DFT results

| Compound | Space group | System | Method | Remark | Result | experimental value |
|---|---|---|---|---|---|---|
| PdPtGeSi | Pmn21, no. 31 | - | GGA-PBE | doubtful: it includes the strain energy of another functional's geometry | energy of mixing ΔE_mix (reference states: Pt2GeSi and Pd2GeSi, both in space group Pmn21) -5.002 meV per atom | - |
| WNbSe2Te2 | P3m1, no. 156 | point defect Bi_{Nb}, substitution level 1/4 | PBE+rVV10L | doubtful: it includes the strain energy of another functional's geometry | energy of substitution 3.23 eV | - |
| H16AsP3F4 | Cm, no. 8 | - | LDA | doubtful: it includes the strain energy of another functional's geometry | energy of mixing ΔE_mix (reference states: H4PF and H4AsF, both in space group P63mc) 0.275 meV per atom | - |
| LaNi2SnSi | I4mm, no. 107 | point defect Ga_{Si}, substitution level 1/5 | GGA-PBE | - | near-Fermi-level density of states (DOS, window half-width ≈ 0.4 eV) 0.737 states/eV per atom | - |
| chalcopyrite MgSiP2 | I-42d | - | PBE0 | - | calculated max. energy gap near EF 2.711 eV; calculated energy separation between the highest filled and lowest empty states 2.711 eV | band gap = 2.03 eV (chalcopyrite, 298 K, pseudodirect, E perpendicular to c, photoconductivity) |
| Ge2SSe | P21/m, no. 11 | two-dimensional (2D) nanosheet, 1 ML | LAK | doubtful: it includes the strain energy of another functional's geometry | formation energy per atom -0.13 eV/atom | - |
| (10-10)-oriented niobium gallium carbide surface | P63/mmc, no. 194 | 10.7 Å thin film | LDA | - | near-Fermi-level density of states (DOS, window half-width ≈ 0.2 eV) 0.543 states/eV per atom | - |
| Ge2N2O | Imm2 | - | GGA-PBE | doubtful | formation energy per atom -0.46 eV/atom | - |
| Al4GeO8 | C2/m | (001) surface, 7.6 Å film | HSE06@PBE | - | E_vac − E_VBM 7.88 eV | - |
| InGaO3 | R3c, no. 161 | - | GGA-PBEsol | - | second-order elastic constant C44 65.52 GPa; Hill-averaged Poisson ratio 0.313; polycrystalline longitudinal sound velocity 6.278 km/s; polycrystalline transverse sound velocity 3.278 km/s; elastic Debye temperature θD 490.1 K | - |
| alpha-quartz SiO2 | P3121 | (0001) surface, 5.5 Å film | PBE+D3 | - | E_vac − E_VBM 8.42 eV | SiO2 (amorphous): ionisation energy = 9.4 eV |
| SnBiSbTe4 | R3m, no. 160 | - | rev-vdW-DF2 | - | atomic volume 33.4 Å3/atom | - |
| (110)-oriented c-silicon surface | - | hydrogen-terminated film, 11.6 Å thick | MACE-MPA-0 (machine-learned potential) | - | surface energy referenced to the bulk and molecular H2 0.021 J/m² | - |
| RuCuAl4 | R-3m | neutral Al vacancy (10-fold site), 24-atom cell, from the pure elements | BLYP | doubtful: it includes the strain energy of another functional's geometry | ΔEf 1.94 eV | - |
| (11-20)-oriented w-aluminum nitride surface | - | 7.8 Å thin film | LDA | - | conduction band minimum below the vacuum level 3.27 eV | AlN (wurtzite, P63mc): electron affinity = 1.9 eV (298 K) |
| Mo2S3Te | - | sheet | WC | - | hole eff. mass (directional harmonic avg.) 6.215 m₀ | - |
| Ta3TiC4 | Pmmm, no. 47 | point defect Ti_{Ta}^{0} (site 1 of 2), 32-atom supercell, elemental reference states | PET-OMat-S (machine-learned potential) | - | ΔEf -0.72 eV | - |
| hafnium oxide | - | slab cut parallel to the (100) plane, ~7 Å thick | revPBE | - | E_vac − E_VBM 5.71 eV | - |
| CV2 | P-3m1 | (11-20) surface, 5.7 Å film | GGA-PBEsol | - | magnetic moment 0.24 Bohr magnetons per atom | - |
| (100)-oriented CdHgTe2 surface | Pmn21, no. 31 | 6.9 Å thin film | PBEsol+D3 | - | conduction band minimum below the vacuum level 3.41 eV | - |
| SnGe3Si2N8 | R3m | neutral N vacancy (next to 2 Ge and 2 Si), 28-atom cell | r²SCAN | - | calculated max. energy gap near EF 0.458 eV; calculated energy separation between the highest filled and lowest empty states 0.000 eV | - |
| monoclinic indium monoselenide | - | - | PBE+D3(BJ) | - | hole eff. mass (directional harmonic avg.) 0.227 m₀ | InSe (hexagonal): hole mass = 0.5 m_e (in the basal plane) |
| HfZrGe2O8 | C2, no. 5 | point defect Hf_{Ge}^{0} (site 2 of 2), 24-atom supercell, elemental reference states | LAK | doubtful: it includes the strain energy of another functional's geometry | ΔEf -5.23 eV | - |
| Pt7Au | Fm-3m, no. 225 | point defect Au_{Pt}^{0} (next to 12 Pt), 32-atom supercell | GGA-PBE | - | near-Fermi-level density of states (DOS, window half-width ≈ 0.4 eV) 1.221 states/eV per atom | - |
| Ni2CuAl3 | Cmmm | - | MACE-MPA-0 (machine-learned potential) | - | incompressibility 158 GPa | - |
| 2H-molybdenum ditelluride | P63/mmc, no. 194 | point defect V_{Mo}^{0}, 24-atom supercell, Te-rich conditions | optB88-vdW | doubtful | ΔEf 2.28 eV | - |
| W2MoSi6 | C2/m | - | r²SCAN | - | calculated bandgap 0.00 eV | - |
| Al2In3GaN6 | Cm, no. 8 | - | PBEsol+D3 | doubtful: it includes the strain energy of another functional's geometry | energy of mixing ΔE_mix (reference states: Al5GaN6 and In5GaN6, both in space group P31m) 20.62 meV per atom | - |
| Ti12BCSi4 | P-62m, no. 189 | - | LDA | - | near-Fermi-level density of states (DOS, window half-width ≈ 0.4 eV) 0.631 states/eV per atom | - |
| ScInN2 | R-3m | - | GGA-PBE | - | unit-cell edge length a 3.269 angstrom; unit-cell parameter c 31.76 angstrom; volumetric mass density 6.367 g/cm³; avg. NN distance rNN 2.291 angstrom; closest atom–atom distance 2.258 angstrom | - |
| (11-20)-oriented K2PtC2 surface | P-3m1, no. 164 | 10.2 Å thin film | GGA-PBEsol | - | conduction band minimum below the vacuum level 1.73 eV | - |
| (10-11)-oriented Ca2P surface | R-3m, no. 166 | 10.6 Å thin film | PET-MAD-S 1.6 (machine-learned potential) | - | γ_surf 0.67 J/m² | - |